DFT results

Q: What does transition-state theory on rev-vdW-DF2//r2SCAN+rVV10 give for the reaction RuO4 → RuO3* + O* at a full inhibitor layer of butylphosphonic acid (bound by BuPO3H2 → PC4H10O3* + ½ H2; 5.6 per nm²), less one molecule per cell, on bare (100) face of TiN (1.78 nm² cell, gas at 10 Pa) (remark: not checked against measurements; a surface atom is drawn up, over an unknown barrier; from a constrained structure, not a true saddle; its electronic state is in doubt; with estimated vibrations)?
A: The log10 of the reverse rate constant in s⁻¹ (250 °C) is 6.0 and the log10 of the reaction probability per collision (250 °C) is 0.0.

Q: What does transition-state theory on rev-vdW-DF2//r2SCAN+rVV10 give for the reaction Hacac → C5H7O2* + H* (by C-H scission; Hacac = acetylacetone (enol)) on Ru(0001) (clean surface) (1.01 nm² cell, gas at 10 Pa) (remark: this method missed its lab check on sticking probabilities)?
A: The log10 of the reverse rate constant in s⁻¹ (250 °C) is 5.5 and the log10 of the reaction probability per collision (250 °C) is 0.0.

Task: estimate the transition-state theory on HSE06-D3(BJ)//r2SCAN+rVV10 result for the reaction O-H* + Mo(NtBu)2(NMe2)2 → O-Mo(NtBu)2(NMe2)* + HNMe2 (Mo(NtBu)2(NMe2)2 = bis(tert-butylimido)bis(dimethylamido)molybdenum) at a full inhibitor layer of bis(dimethylamino)dimethylsilane (bound by SiMe2(NMe2)2 + H* → SiC4H12N* + C2H7N; 1.8 per nm²), less one molecule per cell, on amorphous Al2O3 with 7.2 OH per nm² (1.11 nm² cell, gas at 10 Pa) (remark: not checked against measurements; from a constrained structure, not a true saddle; one patch of a glass that a learned potential made; the slab has a lower form; the top may be a constrained point on the way into the layer; with estimated vibrations).
Answer: log10 of the reverse rate constant in s⁻¹ (250 °C) 8.4 and log10 of the reaction probability per collision (250 °C) -2.3

Q: What does transition-state theory on ωB97M-V//r2SCAN+rVV10 give for the reaction OH* + MeSH → SMe* + H2O (MeSH = methanethiol) on a-SiO2 with an OH site density of 4.1 sites/nm² (1.45 nm² cell, gas at 10 Pa) (remark: r2SCAN+rVV10 missed its lab check on sticking probabilities; one patch of a glass that a learned potential made; the reference surface relaxed to a lower form; the slab has a lower form)?
A: The log10 of the reverse rate constant in s⁻¹ (250 °C) is 2.5 and the log10 of the reaction probability per collision (250 °C) is -18.0.

Q: What does transition-state theory on r2SCAN+rVV10 give for the reaction [C5H7O2]* + Hf(NMe2)4 → NMe2* + [C5H7O2]Hf(NMe2)3* (Hf(NMe2)4 = tetrakis(dimethylamido)hafnium) at a full inhibitor layer of acetylacetone (enol) (bound by Hacac + OH* → C5H7O2* + H2O; 3.3 per nm²) on a-HfO2 with an OH site density of 6.7 sites/nm² (1.19 nm² cell, gas at 10 Pa) (remark: not checked against measurements; a product has no bond to the surface, and might desorb; from a constrained structure, not a true saddle; one patch of a glass that a learned potential made; with estimated vibrations)?
A: The log10 of the reverse rate constant in s⁻¹ (250 °C) is -2.4.

Q: What does transition-state theory on r2SCAN+rVV10 give for the reaction Hf(OtBu)4 → Hf(OtBu)3* + OtBu* (Hf(OtBu)4 = tetrakis(tert-butoxo)hafnium) at a full inhibitor layer of acetylacetone (enol) (bound by Hacac → C5H7O2* + ½ H2; 2.7 per nm²), less one molecule per cell, on Cu(111) (clean surface) (1.48 nm² cell, gas at 10 Pa) (remark: not checked against measurements; a product has no bond to the surface, and might desorb; an unconfirmed saddle; includes a rearrangement of the surface; the inhibitors move aside, over an unknown barrier; with estimated vibrations)?
A: The log10 of the reverse rate constant in s⁻¹ (250 °C) is -4.0.

Task: estimate the transition-state theory on HSE06-D3(BJ)//r2SCAN+rVV10 result for the reaction O-H* + Ru(PhEt)(Et-chd) → O-Ru(PhEt)(Et-chd·H)* (Ru(PhEt)(Et-chd) = (1-ethyl-1,4-cyclohexadiene)(ethylbenzene)ruthenium) on amorphous Ta2O5 with 4.7 OH per nm² (1.27 nm² cell, gas at 10 Pa) (remark: r2SCAN+rVV10 missed its lab check on sticking probabilities; a lower path may exist; a structure isn't fully relaxed; one patch of a glass that a learned potential made; the path runs on past a lower product; the slab has a lower form; with estimated vibrations).
Answer: log10 of the reverse rate constant in s⁻¹ (250 °C) 12.3

Task: estimate the transition-state theory on optB88-vdW//r2SCAN+rVV10 result for the reaction Mo(CO)6 → Mo(CO)5* + CO* on bare W(110) (1.13 nm² cell, gas at 10 Pa) (remark: r2SCAN+rVV10 missed its lab check on sticking probabilities; from a constrained structure, not a true saddle; with estimated vibrations).
Answer: log10 of the reverse rate constant in s⁻¹ (250 °C) 7.3 and log10 of the reaction probability per collision (250 °C) 0.0

Q: What does transition-state theory on optB88-vdW//r2SCAN+rVV10 give for the reaction Mo(C6H6)* + H2 → MoH(C6H6·H)* on amorphous Si3N4 with 4.3 NH2 and 4.3 NH per nm², carrying the product of Mo(C6H6)2 → Mo(C6H6)* + C6H6 (1.16 nm² cell, gas at 10 Pa) (remark: not checked against measurements; a lower path may exist; its edge-sharing tetrahedra may be unusually reactive; its electronic state is in doubt; one patch of a glass that a learned potential made; the precursor's own reaction is doubtful; the slab has a lower form; with estimated vibrations)?
A: The log10 of the reverse rate constant in s⁻¹ (250 °C) is 9.6.

Q: What does transition-state theory on optB88-vdW//r2SCAN+rVV10 give for the reaction [C4H9S]* + HfCl4 → Cl* + [C4H9S]HfCl3* at a full inhibitor layer of butanethiol (bound by BuSH → C4H9S* + H*; 4.4 per nm²) on pristine NiSi(010) in the Pnma setting, where b is the smallest lattice parameter (1.13 nm² cell, gas at 10 Pa) (remark: not checked against measurements; other bonds change too; the slab has a lower form; with estimated vibrations)?
A: The log10 of the reverse rate constant in s⁻¹ (250 °C) is 5.1.

Task: estimate the transition-state theory on optB88-vdW//r2SCAN+rVV10 result for the reaction InCp → In* + C5H5* (InCp = (cyclopentadienyl)indium) on Mo(110) (clean surface) (1.12 nm² cell, gas at 10 Pa) (remark: r2SCAN+rVV10 missed its lab check on sticking probabilities; a higher saddle may lie on the way).
Answer: log10 of the reverse rate constant in s⁻¹ (250 °C) 2.0 and log10 of the reaction probability per collision (250 °C) 0.0